Computed values

formula  space group  case  theory  remark  result
amorphous In-Ga-Zn-O (In:Ga:Zn = 2:3:1)  -  O atom (bonded to 1 In, 1 Ga and 1 Zn; 2.13 Å from the defect) at an O vacancy holding two H (charge +2; as one H on metal and a hydroxyl; the missing O was bonded to 2 In and 1 Ga; nearest metals Ga at 1.8 Å, In at 2.1 Å, In at 2.5 Å, Ga at 2.9 Å and Zn at 3.1 Å)  LAK on r²SCAN geometries  such values missed their lab check; a learned potential made the glass  quadrupole coupling C_Q of ¹⁷O -4.67 MHz
a-InGaO (In:Ga = 3:1)  -  In atom (bonded to 6 O at 2.09 to 2.31 Å), defect-free, quenched sample 7  HSE06 on r²SCAN geometries  such values missed their lab check, which had only other elements; a learned potential made the glass  quadrupole coupling C_Q of ¹¹⁵In -232 MHz
zinc blende gallium(III) arsenide  F-43m, no. 216  Pt at an interstitial site, net spin 1 μB at charge +1 and 0 μB at charge 0  HISS  from an extrapolated curve; such barriers missed their lab check, and real ones can be far lower  classical capture barrier from the configuration-coordinate curves (hole capture at charge 0) 0.04 eV
adsorbed Si3H8 reacting with adsorbed Br to give adsorbed SiH3SiH2SiH2 plus adsorbed HBr on the Si-terminated (110) surface of Mo3Si precovered with 7.4 Br per nm²  -  1.35 nm² cell  rev-vdW-DF2  this method missed its lab check on clean surfaces' barriers; the barrier may be too high, as the path starts above the reactants' lowest state; the layer rearranges into a higher form than its reference, and a lower one may exist; it binds differently on the clean surface  energy of the transition state less that on the clean surface, both relative to the gas 3.90 eV
surface reaction CH3CH2I_ads → CH2CH2I_ads + H_ads on Ir(111) with 4.8 × 10¹⁴ cm⁻² of preadsorbed I  -  1.03 nm² cell  harmonic transition-state theory on RPBE//rev-vdW-DF2  the layer rearranges into a higher form than its reference, and a lower one may exist  log10 of the backward rate constant in s⁻¹ (300 °C, per site at unit coverages) 6.0; log10 of the reaction probability per collision from the gas (300 °C, if the layer doesn't block it) -21.1
adsorbate-free Cu(111)  -  band of the antisymmetric Mo-O stretch of O bonded to Cu and Mo (one mode per cell) at the reacting site after the step MoO2Cl2 → MoO2Cl* + Cl*, 0.9 nm² cell  r²SCAN+rVV10  not checked against measurements; the product may have lower forms  infrared intensity (per cell, field normal to the surface) 0.1 km/mol
glassy Ga2O3  -  Ga atom (bonded to 4 O at 1.83 to 1.85 Å), defect-free, quenched sample 8  DFT (r2SCAN)  such values missed their lab check; a learned potential made the glass  quadrupole coupling C_Q of ⁷¹Ga 14.8 MHz; field-gradient asymmetry η 0.55
amorphous In-Zn oxide (In:Zn = 1:1)  -  O atom (bonded to 2 In and 1 Zn; to 3 In and 1 Zn without the defect; 3.64 Å from the defect) at interstitial H (charge -1; as H on metal; nearest metals Zn at 1.6 Å, In at 2.0 Å, Zn at 2.4 Å, Zn at 2.7 Å and Zn at 3.1 Å)  DFT (r2SCAN)  not checked against measurements; a learned potential made the glass; usually not the lowest form at this charge; includes a lasting rearrangement of the glass; without the cell's charged background, about 0.2 eV higher per unit of positive charge; with the core hole its sign may differ  initial-state O 1s binding-energy shift (relative to its element's mean in the defect-free film) 0.34 eV; initial-state O 1s binding-energy shift (relative to the same atom without the defect) -0.14 eV
dicobalt hexacarbonyl tert-butylacetylene adsorbed on amorphous Al2O3 with 7.2 F per nm²  -  coverage 0.45 per nm², intact  RPBE-D3//r²SCAN+rVV10  not checked against measurements; one small patch, and a learned potential made the glass; the surface is metastable, as it has a lower form  adsorption energy (negative if bound) -1.04 eV
wurtzite gallium(III) nitride  -  Hg on the Ga site, charge -1  HSE06 (partly with r²SCAN force constants) + T-matrix  not checked against measurements; the defect's scattering is probably a little low; a charged defect's resonance can depend on the cell's size; from a small supercell, whose images affect the defect strongly  lowest resonant phonon-scattering frequency (sharp or broad, from the scattering phase shifts) 2.2 THz
(101)-oriented alpha-cristobalite SiO2 with 4.9 Q3 Si-OH surface sites per nm²  -  band of the C-O stretch of CO bonded to Ru (the lower in wavenumber of 2 such; one mode per cell) at the reacting site after the step Ru(chd)(CO)3 → Ru(chd)(CO)2* + CO (chd = 1,3-cyclohexadiene), 1.6 nm² cell  r²SCAN+rVV10  such values missed their lab check in r2SCAN+rVV10; the product may have lower forms  harmonic wavenumber 1928 cm-1; harmonic wavenumber with D in place of H 1927 cm-1
MgO  Fm-3m  Ga on Mg's site next to Na on Mg's site, charge 0, atom: O with 1 Ga at 2.00 Å, 4 Mg at 2.02 to 2.20 Å and 1 Na at 2.22 Å, 2.0 Å from the defect  r²SCAN ΔSCF  such values missed their lab check  core-level O 1s binding-energy shift (relative to the perfect crystal) 0.04 eV; initial-state part of the O 1s shift (relative to the perfect crystal) 0.24 eV; final-state (screening) part of the O 1s shift (relative to the perfect crystal) -0.20 eV
bromine loss from adsorbed SiH3Br (SiH3Br* → SiH3* + Br*) on the Mo/Si-terminated (110) slab of tetragonal MoSi2  -  -  RPBE//rev-vdW-DF2  it probably has a faster way to split  activation barrier from the adsorbed reactant 0.12 eV; energy of the transition state relative to the gas-phase reactant -0.76 eV
gaseous Bi2Br6 in the saturated vapor over solid BiBr3  -  layered structure, space group C2/m, 2 formula units per primitive cell  r²SCAN-D4//rev-vdW-DF2  the same calculation in rev-vdW-DF2 missed its lab check on differences between like compounds; melting and decomposition are ignored  mole fraction (at the temperature where the vapor pressure is 1 Torr) 2.1e-05
water attack on cluster-modeled SiCN (SiF3-N(CH3)2) with Si-N bond rupture in aqueous solution  -  3 further explicit waters, in pure water, associative path  LC-ωPBE-D3(BJ)/SMD//B3LYP-D4  this method missed its lab check; ωB97M-V's Si-N barriers are far below those from measured etch rates  Gibbs energy barrier at 25 °C (largest rise from the reactants or any minimum reached first) 48.9 kJ/mol; log10 of the Eyring rate per bond in s⁻¹ (25 °C, in pure water) 4.2
reaction intermediate of Ni(CO)3 + PH3 → NiH(PH2)(CO)3 (oxidative addition, gas phase)  -  singlet, with both the old and the new bonds  ωB97M-V//ωB97X-D3(BJ)  not checked against measurements  enthalpy at 298 K relative to the separated reactants -15.9 kJ/mol
rutile (titania)  -  Co on the Ti site, charge +1, spin 1, about C1 symmetry  r²SCAN on HSE06 geometries  this charge is never the stable one  net spin on all the Co atoms 0.64 electrons; net spin on all the O atoms 1.45 electrons; net spin on all the Ti atoms -0.08 electrons
RhCl3* → RhCl2* + Cl* on Rh(111) already carrying 9.9 × 10¹⁴ Si adatoms/cm²  -  supercell area of 1.01 nm²  r²SCAN+rVV10//rev-vdW-DF2  the same calculation in rev-vdW-DF2 missed its lab check on clean surfaces' barriers; the slab's lower magnetic state isn't used; the clean surface's value is doubtful  energy of the transition state less that on the clean surface, both relative to the gas -1.89 eV
P diffusion away from the bulk at the Si-terminated NbSi2(10-12) surface  -  1.0 P atoms/nm², from its most stable site up to 2.15 Å deep to that on the surface  rev-vdW-DF2 + harmonic transition-state theory  not checked against measurements; a host atom moved far off its site; metastable, as a structure with a displaced host atom lies over 1 eV lower; the saddle leads to a state with a displaced host atom; almost no barrier, so only a formal rate  log10 of the rate constant in s⁻¹ (200 °C) 12.6; log10 of the rate constant in s⁻¹ (300 °C) 12.6; log10 of the rate constant in s⁻¹ (400 °C) 12.6
excess argon atom in a-Ti35Al15N50  -  in one cell, at the most stable site, with nearby atoms N 2.80, Al 2.87, N 3.03, N 3.04, Al 3.06, N 3.09, Al 3.11, Ti 3.14, N 3.15, N 3.17, Ti 3.32, Ti 3.43, Ti 3.74, Ti 4.02 Å away  DFT (r2SCAN)  a most stable site has a host atom moved to another place, and a lower one may have been missed; a learned potential made the glass  vibrational frequency of Ar in the fixed host (lowest of three modes) 134 cm⁻¹; vibrational frequency of Ar in the fixed host (middle of three modes) 155 cm⁻¹; vibrational frequency of Ar in the fixed host (highest of three modes) 202 cm⁻¹
cubic diamond (carbon)  -  C vacancy next to substitutional Be, charge +1, spin 1/2, about Cs symmetry, nucleus: C with 3 C at 1.51 to 1.53 Å and 1 Be at 1.95 Å, 2.67 Å from the atom with the most spin, mean of 2 alike  r²SCAN on HSE06 geometries  may not be the lowest state of this charge  net spin on the atom (in its Voronoi cell) 0.043 electrons
P substituting for Cu at the coincidence interface of Al-terminated θ-CuAl2(001) with Ti(0001)  -  most stable site, one solute atom per 1.08 nm², matched at 3:15 surface cells, rotated by 15°, Ti strained by 0.1% and -3.6%  DFT (r2SCAN)  an idealized interface, with no sites tried inside the Ti; the partner has distorted; the host has moments that may be an artifact; the interface was relaxed in a higher electronic state  shortest P-Ti distance from the solute 2.41 Å; shortest P-Al distance from the solute 2.52 Å; shortest P-Cu distance from the solute 2.93 Å; Voronoi volume of the P solute 15.5 Å³
Ru (ruthenium metal)  P63/mmc, no. 194  W impurity on the (0001) surface, unreconstructed, with the A step (close-packed, with a square microfacet), on the vicinal (01-19) surface with terraces 10.5 Å wide on average, between A and B steps in turn, one W per 8.1 Å of step, with W in place of a top-layer Ru atom in the terrace's middle  DFT (PBEsol)  -  height above the unrelaxed terrace -0.05 Å; shortest W-Ru distance 2.57 Å
aqueous-phase scission of the zirconium–oxygen bond in Zr(OH)3-OZr(OH)3 (a molecular model for ZrO2) by the F⁻ ion  -  no further explicit waters, etchant at 1 mol/L, a path on which the metal first binds the new group  ωB97M-V/SMD//B3LYP-D4  this method missed its lab check; the metal has fewer neighbors than in many solids, so may react far more easily than its film; the metal may hold too few waters; with so few waters the barrier may be far off; ωB97M-V's barriers on metals are below measured ones; forms with a further bridge, which can be much lower, were left out  Gibbs energy barrier at 25 °C (largest rise from the reactants or any minimum reached first) 96.4 kJ/mol; log10 of the Eyring rate per bond in s⁻¹ (25 °C, 1 mol/L of etchant) -4.1
amorphous HfO2 on an amorphous Al2O3 substrate  -  Hf atom (bonded to 1 H at 1.99 Å and 6 O at 2.09 to 2.20 Å; bonded to the added H; 1.4 Å into the amorphous HfO2 from the interface) at an O vacancy with added H (charge -1; 0.3 Å into the amorphous HfO2 from the interface) in a stack  r²SCAN ΔSCF on HSE06 geometries  atoms' shifts narrowly missed their lab check; one small model of the interface; includes a wider rearrangement of the stack; the frozen core made Hf's shifts 21% too large in test molecules  core-level Hf 4f binding-energy shift (relative to the same atom without the defect) -0.45 eV
(001) face of silicon (2×1 structure, rest of the surface covered with H)  -  band of the bend of SiH bonded to Cl and two Si (the higher in wavenumber of 2 such; one mode per cell) at the reacting site before the step Cl* + H* → HCl(g) (with one atom from each of two neighbouring top atoms that aren't dimerised (SiH-Cl and GeH-H); each site atom also has an outer H), 2.4 nm² cell  r²SCAN+rVV10  not checked against measurements  infrared intensity (per cell, field normal to the surface) 16 km/mol
a free-standing (111) film of 6 cation layers cut from polar orthorhombic (Pca21) Hf0.5Zr0.5O2  -  polar axis c, Hf and Zr in alternate planes, with 1 × (OH⁻ added on the positive face and H⁺ added on the negative face), doped with 2 Y for Hf and 1 O vacancy per 45 Å² cell, dopants in the outermost cation layer at the polarization's positive face  LDA on r²SCAN+rVV10 geometries  not checked against measurements; includes a lasting rearrangement of the host  solution energy (taking up bixbyite Y2O3 and giving off monoclinic HfO2) -0.901 eV per Y
zinc blende indium(III) arsenide  F-43m, no. 216  Br on the As site, charge +2  r²SCAN + T-matrix  not checked against measurements; the defect's scattering is probably a little low; a charged defect's resonance can depend on the cell's size; the host's gap nearly or wholly closes in this functional  lowest resonant phonon-scattering frequency (sharp or broad, from the scattering phase shifts) 2.5 THz
polar Pca2_1 Hf0.5Zr0.5O2(001) slab between the N faces of two TiN(111) electrodes shorted together  -  8 cation planes thick, ordered alloy, rock-salt TiN strained to fit the film, abrupt single-domain model, polarization counted from cubic fluorite, with 1/2 H added for each outermost cation at its top interface, polarized away from the top interface, at the interface that the polarization points toward  r²SCAN+rVV10  not checked against measurements; an electrode reconstructed; the film reconstructed here  areal density of contacts from the film's Zr to the electrode's N 7.6 per nm²; shortest length of contacts from the film's Zr to the electrode's N 2.26 Å; mean length of contacts from the film's Zr to the electrode's N 2.53 Å; areal density of contacts from the film's Zr to the electrode's Ti 11.4 per nm²; shortest length of contacts from the film's Zr to the electrode's Ti 3.12 Å; mean length of contacts from the film's Zr to the electrode's Ti 3.47 Å
zinc blende SiGe  -  Zn at an interstitial site, an ordered alloy, charge +1, spin 1/2, about Td symmetry, nucleus: Si with 4 Ge at 2.40 Å, 9.91 Å from the atom with the most spin, mean of 12 alike  r²SCAN on HSE06 geometries  the isotropic part lacks core polarization  isotropic ²⁹Si hyperfine coupling a -3.87 MHz; axial ²⁹Si hyperfine coupling b (A∥ = a + 2b) -0.43 MHz
polar orthorhombic Hf0.5Zr0.5O2 (space group 29) with cation-site La at 12.5% and compensating O vacancies on 3.12% of the O sublattice  -  clamped to the polar phase's (001) plane at +2% biaxial strain, in its own lowest orientation, one quasi-random Hf14Zr14La4O62 cell  DFT (LDA)  not checked against measurements; the best-oriented polar phase is strongly distorted  shortest edge of the pseudocubic cell 5.010 Å; middle edge of the pseudocubic cell 5.169 Å; longest edge of the pseudocubic cell 5.332 Å
gaseous InMe(NHtBu)  -  name: (tert-butylamido)(methyl)indium  binary-encounter-Bethe (BEB) theory on Hartree-Fock orbitals with an ωB97M-V threshold  this method missed its lab check  peak total electron-impact ionization cross section 20.2 Å²